crystal  symmetry  functional  result
Mg2Cu3Al2  R-3m, no. 166  r2SCAN  Drude plasma frequency 7.41 eV; RMS Fermi velocity 11.5 ×10⁵ m/s; λ × ρ0 10.4 ×10⁻¹⁶ Ω m²; ωp,min 6.34 eV; maximum Drude plasma frequency 7.89 eV; ρ0λ along the best axis 9.21 ×10⁻¹⁶ Ω m²
Ni2Pd2Pt5  C2/m, no. 12  r2SCAN  Drude plasma frequency 5.05 eV; RMS Fermi velocity 3.99 ×10⁵ m/s; λ × ρ0 8.93 ×10⁻¹⁶ Ω m²; ωp,min 4.01 eV; maximum Drude plasma frequency 5.57 eV; ρ0λ along the best axis 7.38 ×10⁻¹⁶ Ω m²
YPdAsO  P4/nmm, no. 129  r2SCAN  Drude plasma frequency 4.03 eV; RMS Fermi velocity 5.31 ×10⁵ m/s; λ × ρ0 16.3 ×10⁻¹⁶ Ω m²; ωp,min 0.63 eV; maximum Drude plasma frequency 4.92 eV; ρ0λ along the best axis 11.0 ×10⁻¹⁶ Ω m²
Ta3V2W3  Immm  r2SCAN  Drude plasma frequency 5.27 eV; RMS Fermi velocity 4.64 ×10⁵ m/s; λ × ρ0 9.01 ×10⁻¹⁶ Ω m²; ωp,min 4.16 eV; maximum Drude plasma frequency 6.22 eV; ρ0λ along the best axis 6.63 ×10⁻¹⁶ Ω m²
HfAl2Ge  I4/mmm, no. 139  r2SCAN  Drude plasma frequency 5.05 eV; RMS Fermi velocity 6.74 ×10⁵ m/s; λ × ρ0 13.7 ×10⁻¹⁶ Ω m²; ωp,min 4.74 eV; maximum Drude plasma frequency 5.63 eV; ρ0λ along the best axis 11.6 ×10⁻¹⁶ Ω m²
Cu10Ge3  P63/m, no. 176  r2SCAN  Drude plasma frequency 5.53 eV; RMS Fermi velocity 8.54 ×10⁵ m/s; λ × ρ0 14.2 ×10⁻¹⁶ Ω m²; ωp,min 5.32 eV; maximum Drude plasma frequency 5.63 eV; ρ0λ along the best axis 14.0 ×10⁻¹⁶ Ω m²
V6CuAl5  Immm  r2SCAN  Drude plasma frequency 2.87 eV; RMS Fermi velocity 4.12 ×10⁵ m/s; λ × ρ0 26.1 ×10⁻¹⁶ Ω m²; ωp,min 2.46 eV; maximum Drude plasma frequency 3.46 eV; ρ0λ along the best axis 19.0 ×10⁻¹⁶ Ω m²
Y4Rh2CuGa  P4/mmm, no. 123  r2SCAN  Drude plasma frequency 4.84 eV; RMS Fermi velocity 5.62 ×10⁵ m/s; λ × ρ0 12.2 ×10⁻¹⁶ Ω m²; ωp,min 4.70 eV; maximum Drude plasma frequency 4.91 eV; ρ0λ along the best axis 11.7 ×10⁻¹⁶ Ω m²
Ca2ZnAl3  Cm  r2SCAN  Drude plasma frequency 3.69 eV; RMS Fermi velocity 5.56 ×10⁵ m/s; λ × ρ0 21.7 ×10⁻¹⁶ Ω m²; ωp,min 3.27 eV; maximum Drude plasma frequency 4.24 eV; ρ0λ along the best axis 18.2 ×10⁻¹⁶ Ω m²
Ca4Ag3Au  Pmm2, no. 25  r2SCAN  Drude plasma frequency 4.60 eV; RMS Fermi velocity 5.72 ×10⁵ m/s; λ × ρ0 15.1 ×10⁻¹⁶ Ω m²; ωp,min 4.09 eV; maximum Drude plasma frequency 5.46 eV; ρ0λ along the best axis 11.2 ×10⁻¹⁶ Ω m²
BaSn6Te8  P-3, no. 147  r2SCAN+rVV10  Drude plasma frequency 1.73 eV; RMS Fermi velocity 2.91 ×10⁵ m/s; λ × ρ0 52.1 ×10⁻¹⁶ Ω m²; ωp,min 1.32 eV; maximum Drude plasma frequency 2.34 eV; ρ0λ along the best axis 31.8 ×10⁻¹⁶ Ω m²
LaMgSn6  P4/mmm, no. 123  r2SCAN  Drude plasma frequency 5.44 eV; RMS Fermi velocity 8.24 ×10⁵ m/s; λ × ρ0 14.8 ×10⁻¹⁶ Ω m²; ωp,min 4.83 eV; maximum Drude plasma frequency 5.73 eV; ρ0λ along the best axis 13.7 ×10⁻¹⁶ Ω m²
CaScPt  P4/nmm, no. 129  r2SCAN  Drude plasma frequency 3.06 eV; RMS Fermi velocity 2.86 ×10⁵ m/s; λ × ρ0 16.5 ×10⁻¹⁶ Ω m²; ωp,min 2.61 eV; maximum Drude plasma frequency 3.27 eV; ρ0λ along the best axis 14.5 ×10⁻¹⁶ Ω m²
Ba3GaO  Pm-3m  r2SCAN+rVV10  Drude plasma frequency 2.92 eV; RMS Fermi velocity 3.91 ×10⁵ m/s; λ × ρ0 24.2 ×10⁻¹⁶ Ω m²; spin polarization of the current -51 %
La2MgAlN  P4/mmm  r2SCAN  Drude plasma frequency 2.25 eV; RMS Fermi velocity 4.20 ×10⁵ m/s; λ × ρ0 42.6 ×10⁻¹⁶ Ω m²; ωp,min 2.12 eV; maximum Drude plasma frequency 2.48 eV; ρ0λ along the best axis 37.2 ×10⁻¹⁶ Ω m²
NiRu2Ir9  P4/mmm, no. 123  r2SCAN  Drude plasma frequency 6.28 eV; RMS Fermi velocity 4.85 ×10⁵ m/s; λ × ρ0 6.73 ×10⁻¹⁶ Ω m²; ωp,min 4.36 eV; maximum Drude plasma frequency 7.04 eV; ρ0λ along the best axis 5.48 ×10⁻¹⁶ Ω m²
TiNbRh2  P4/mmm, no. 123  r2SCAN  Drude plasma frequency 4.52 eV; RMS Fermi velocity 5.50 ×10⁵ m/s; λ × ρ0 15.1 ×10⁻¹⁶ Ω m²; ωp,min 2.91 eV; maximum Drude plasma frequency 5.14 eV; ρ0λ along the best axis 12.2 ×10⁻¹⁶ Ω m²
ScZrAu2Zn2  P-3m1, no. 164  r2SCAN  Drude plasma frequency 4.67 eV; RMS Fermi velocity 5.23 ×10⁵ m/s; λ × ρ0 12.7 ×10⁻¹⁶ Ω m²; ωp,min 4.16 eV; maximum Drude plasma frequency 5.56 eV; ρ0λ along the best axis 8.91 ×10⁻¹⁶ Ω m²
Ba5InAl5  P-6m2, no. 187  r2SCAN  Drude plasma frequency 2.24 eV; RMS Fermi velocity 3.68 ×10⁵ m/s; λ × ρ0 39.4 ×10⁻¹⁶ Ω m²; ωp,min 2.17 eV; maximum Drude plasma frequency 2.28 eV; ρ0λ along the best axis 38.3 ×10⁻¹⁶ Ω m²
ZrNi2  Cmcm  r2SCAN  Drude plasma frequency 3.68 eV; RMS Fermi velocity 2.97 ×10⁵ m/s; λ × ρ0 12.3 ×10⁻¹⁶ Ω m²; ωp,min 2.95 eV; maximum Drude plasma frequency 4.05 eV; ρ0λ along the best axis 9.40 ×10⁻¹⁶ Ω m²
La3Ag5Al6  Pmmn  r2SCAN  Drude plasma frequency 2.67 eV; RMS Fermi velocity 3.48 ×10⁵ m/s; λ × ρ0 26.5 ×10⁻¹⁶ Ω m²; ωp,min 1.75 eV; maximum Drude plasma frequency 3.34 eV; ρ0λ along the best axis 17.3 ×10⁻¹⁶ Ω m²
LaIr5Si2  Immm, no. 71  r2SCAN  Drude plasma frequency 4.42 eV; RMS Fermi velocity 4.28 ×10⁵ m/s; λ × ρ0 11.8 ×10⁻¹⁶ Ω m²; ωp,min 4.03 eV; maximum Drude plasma frequency 4.93 eV; ρ0λ along the best axis 9.74 ×10⁻¹⁶ Ω m²
CaPd2  P63/mmc, no. 194  r2SCAN  Drude plasma frequency 3.01 eV; RMS Fermi velocity 4.63 ×10⁵ m/s; λ × ρ0 26.3 ×10⁻¹⁶ Ω m²; ωp,min 2.47 eV; maximum Drude plasma frequency 3.25 eV; ρ0λ along the best axis 23.1 ×10⁻¹⁶ Ω m²
TiFe4Al  F-43m, no. 216  r2SCAN  Drude plasma frequency 3.67 eV; RMS Fermi velocity 4.08 ×10⁵ m/s; λ × ρ0 15.7 ×10⁻¹⁶ Ω m²; spin polarization of the current 50 %
Ba2LaAl2Sb4  C2/m  r2SCAN+rVV10  Drude plasma frequency 2.38 eV; RMS Fermi velocity 3.95 ×10⁵ m/s; λ × ρ0 42.2 ×10⁻¹⁶ Ω m²; ωp,min 1.29 eV; maximum Drude plasma frequency 3.51 eV; ρ0λ along the best axis 24.3 ×10⁻¹⁶ Ω m²
CaCu2Zn2  I4/mmm, no. 139  r2SCAN  Drude plasma frequency 6.01 eV; RMS Fermi velocity 7.37 ×10⁵ m/s; λ × ρ0 10.6 ×10⁻¹⁶ Ω m²; ωp,min 4.55 eV; maximum Drude plasma frequency 6.62 eV; ρ0λ along the best axis 8.85 ×10⁻¹⁶ Ω m²
LaMnC  P-1, no. 2  r2SCAN  Drude plasma frequency 0.94 eV; RMS Fermi velocity 1.58 ×10⁵ m/s; λ × ρ0 93.7 ×10⁻¹⁶ Ω m²; ωp,min 0.66 eV; maximum Drude plasma frequency 1.16 eV; ρ0λ along the best axis 65.6 ×10⁻¹⁶ Ω m²
NiZnGa  Pmmm, no. 47  r2SCAN  Drude plasma frequency 6.42 eV; RMS Fermi velocity 8.13 ×10⁵ m/s; λ × ρ0 10.4 ×10⁻¹⁶ Ω m²; ωp,min 5.63 eV; maximum Drude plasma frequency 6.94 eV; ρ0λ along the best axis 9.41 ×10⁻¹⁶ Ω m²
NbS2  R-3m  r2SCAN+rVV10  Drude plasma frequency 4.20 eV; RMS Fermi velocity 4.68 ×10⁵ m/s; λ × ρ0 14.1 ×10⁻¹⁶ Ω m²; ωp,min 1.64 eV; maximum Drude plasma frequency 5.02 eV; ρ0λ along the best axis 10.1 ×10⁻¹⁶ Ω m²
Y2Cu3Al9  C2/c, no. 15  r2SCAN  Drude plasma frequency 2.60 eV; RMS Fermi velocity 3.54 ×10⁵ m/s; λ × ρ0 28.1 ×10⁻¹⁶ Ω m²; ωp,min 2.39 eV; maximum Drude plasma frequency 2.82 eV; ρ0λ along the best axis 24.5 ×10⁻¹⁶ Ω m²
La12Ni5Sn  Immm, no. 71  r2SCAN  Drude plasma frequency 2.08 eV; RMS Fermi velocity 2.30 ×10⁵ m/s; λ × ρ0 28.0 ×10⁻¹⁶ Ω m²; ωp,min 1.99 eV; maximum Drude plasma frequency 2.17 eV; ρ0λ along the best axis 25.1 ×10⁻¹⁶ Ω m²
Ni2Cu5Zn2  Cm, no. 8  r2SCAN  Drude plasma frequency 6.42 eV; RMS Fermi velocity 7.12 ×10⁵ m/s; λ × ρ0 8.74 ×10⁻¹⁶ Ω m²; ωp,min 5.35 eV; maximum Drude plasma frequency 7.13 eV; ρ0λ along the best axis 7.34 ×10⁻¹⁶ Ω m²